Calculated properties

## rutile (titanium dioxide), Fe dopant on a Ti site (Fe_Ti), charge +1, spin 3/2, about C2v symmetry, nucleus: Ti with 6 O at 1.92 to 2.02 Å, 2.94 Å from the atom with the most spin, mean of 2 alike
DD-PBE0 on HSE06 geometries results
remark: not checked against measurements; this charge is never the stable one; the ground state is unsure
quadrupole coupling eQVzz/h of ⁴⁷Ti: -19.5 MHz